NbC10F5 (Cmmm, no. 65)
functional: r²SCAN+rVV10
E_f: -1.2 eV/atom

CrPt3Ge (P4/nmm, no. 129)
functional: GGA-PBE
E_f: -0.3 eV/atom